Ta5Ru6Sn [P2/m, no. 10]; DFT (r2SCAN); field gradient Vzz (Sn): 2.76 ×10²¹ V/m²; field gradient's asymmetry (Sn): 0.20
MgPd2Sb2 [Pmmn]; DFT (r2SCAN); field gradient Vzz (Mg): 0.58 ×10²¹ V/m²; field gradient's asymmetry (Mg): 0.16; quadrupole coupling size (Mg): 2.79 MHz; highest NQR line (Mg): 0.834 MHz
K2CaCdBi2 [Ibam, no. 72]; r2SCAN+rVV10; field gradient Vzz (K): -0.89 ×10²¹ V/m²; field gradient's asymmetry (K): 0.50; quadrupole coupling size (K): 1.30 MHz; highest NQR line (K): 0.677 MHz; field gradient Vzz (Ca): 1.14 ×10²¹ V/m²; field gradient's asymmetry (Ca): 0.70
CdSbO2Cl [P21/m]; DFT (r2SCAN); field gradient Vzz (Cl): 5.91 ×10²¹ V/m²; field gradient's asymmetry (Cl): 0.23; quadrupole coupling size (Cl): 11.7 MHz; highest NQR line (Cl): 5.90 MHz
MgFeScO4 [Imma, no. 74]; r2SCAN+U; field gradient Vzz (Mg): 0.25 ×10²¹ V/m²; field gradient's asymmetry (Mg): 0.60; quadrupole coupling size (Mg): 1.20 MHz; highest NQR line (Mg): 0.338 MHz; field gradient Vzz (Fe): -2.00 ×10²¹ V/m²; field gradient's asymmetry (Fe): 0.70
ZrRh4Si2 [Pnma, no. 62]; DFT (r2SCAN); field gradient Vzz (Zr): 3.85 ×10²¹ V/m²; field gradient's asymmetry (Zr): 0.58; quadrupole coupling size (Zr): 16.4 MHz; highest NQR line (Zr): 4.65 MHz
double perovskite Ca2CoTeO6; r2SCAN+U; field gradient Vzz (Ca): -2.40 ×10²¹ V/m²; field gradient's asymmetry (Ca): 0.25; quadrupole coupling size (Ca): 2.37 MHz; highest NQR line (Ca): 0.504 MHz; field gradient Vzz (Co): 9.40 ×10²¹ V/m²; field gradient's asymmetry (Co): 0.15
In4GaSn [P4/mmm, no. 123]; DFT (r2SCAN); field gradient Vzz (Ga): -0.74 ×10²¹ V/m²; field gradient's asymmetry (Ga): 0.00; quadrupole coupling size (Ga): 3.04 MHz; highest NQR line (Ga): 1.52 MHz; field gradient Vzz (Sn): 1.61 ×10²¹ V/m²; field gradient's asymmetry (Sn): 0.00
C2H3F2NO [P21/c, no. 14]; r2SCAN+rVV10; field gradient Vzz (O): -13.6 ×10²¹ V/m²; field gradient's asymmetry (O): 0.51; quadrupole coupling size (O): 8.41 MHz; highest NQR line (O): 2.41 MHz; field gradient Vzz (N): -5.67 ×10²¹ V/m²; field gradient's asymmetry (N): 0.34
Y4IrSeS2 [P2/m]; DFT (r2SCAN); field gradient Vzz (Se): 3.22 ×10²¹ V/m²; field gradient's asymmetry (Se): 0.78
Sr2CuO2Cl2 [I4/mmm]; r2SCAN+U; field gradient Vzz (Sr): -0.165 ×10²¹ V/m²; field gradient's asymmetry (Sr): 0.00; quadrupole coupling size (Sr): 1.22 MHz; highest NQR line (Sr): 0.203 MHz; field gradient Vzz (Cu): -9.89 ×10²¹ V/m²; field gradient's asymmetry (Cu): 0.00
Ti10GeSb6 [P-31m]; DFT (r2SCAN); field gradient Vzz (Ge): -3.57 ×10²¹ V/m²; field gradient's asymmetry (Ge): 0.00; quadrupole coupling size (Ge): 16.9 MHz; highest NQR line (Ge): 2.82 MHz; field gradient Vzz (Sb): 10.0 ×10²¹ V/m²; field gradient's asymmetry (Sb): 0.83
Ca3Ag2Si4 [C2/m, no. 12]; DFT (r2SCAN); field gradient Vzz (Ag): 13.8 ×10²¹ V/m²; field gradient's asymmetry (Ag): 0.58
BaMo2(P2O7)2 [C2/c]; r2SCAN+U; field gradient Vzz (Ba): 10.4 ×10²¹ V/m²; field gradient's asymmetry (Ba): 0.08; quadrupole coupling size (Ba): 59.6 MHz; highest NQR line (Ba): 29.8 MHz
Sr4YSe5 [I4/m]; r2SCAN+rVV10; field gradient Vzz (Sr): 1.90 ×10²¹ V/m²; field gradient's asymmetry (Sr): 0.06; quadrupole coupling size (Sr): 14.0 MHz; highest NQR line (Sr): 2.34 MHz; field gradient Vzz (Y): 4.76 ×10²¹ V/m²; field gradient's asymmetry (Y): 0.00
ordered NaBr0.25Cl0.75 [Pm-3m, no. 221]; DFT (r2SCAN); field gradient Vzz (Br): 0.00 ×10²¹ V/m²; field gradient Vzz (Cl): 0.116 ×10²¹ V/m²; field gradient's asymmetry (Cl): 0.00; quadrupole coupling size (Cl): 0.230 MHz; highest NQR line (Cl): 0.115 MHz